Sc4V2In3N3 (space group C2/c) by r2SCAN → nearest neighbours (V–N) 2.10 Å, nearest neighbours (Sc–N) 2.19 Å, nearest neighbours (In–In) 2.99 Å
Zr2RhPd (space group Pmc21) by r2SCAN → mean interband ε2 from 800 to 2500 nm 38
monoclinic LaMg₉Zn₃ (space group C2/m, No. 12) by r2SCAN → electrons outside the atoms per formula unit 0.62
tetragonal BeH₄Mg (space group I4₁/amd, No. 141) by r2SCAN shifted to the HSE06 gap → refractive index at long wavelengths 1.86, electronic permittivity 3.46, refractive index at 589 nm 1.90, birefringence at long wavelengths 0.062, birefringence at 589 nm 0.067, Abbe number 29
orthorhombic B₄MoU (space group Pbam, No. 55) by r2SCAN → largest spin moment within a sphere 1.46 μB, best other order less best altermagnet -33 meV per magnetic atom
monoclinic AsKSe₃Zn (space group P2₁/m, No. 11) by r2SCAN+rVV10 → nearest neighbours (As–Se) 2.41 Å, nearest neighbours (Zn–Se) 2.46 Å, nearest neighbours (K–Se) 3.31 Å
CsCl-type CdLu by r2SCAN → volume 24.2 Å³ per atom
monoclinic CrNp₈S₁₇ (space group C2/m, No. 12) by r2SCAN → magnetisation 0.57 T, spin polarisation at Fermi level 100 %